First-principles data

r²SCAN gives cubic TiCo$_{4}$Ir (F$\bar{4}$3m) a Fermi-level DOS including spin-orbit effects of 0.72 per eV per atom and a cohesive energy per atom with spin-orbit coupling (SOC) of 5.17 eV per atom.

r²SCAN predicts that cubic Cs$_{4}$KHg$_{3}$F$_{12}$ (Im$\bar{3}$m) has a Fermi-level DOS including spin-orbit effects of 0.31 per eV per atom.

r²SCAN predicts that cubic Fe$_{2}$IrAl (F$\bar{4}$3m) has a Fermi-level DOS including spin-orbit effects of 0.63 per eV per atom and a cohesive energy per atom with spin-orbit coupling (SOC) of 5.22 eV per atom.

r²SCAN gives orthorhombic ZrTiSb (Pnma) a Fermi-level DOS including spin-orbit effects of 0.50 per eV per atom.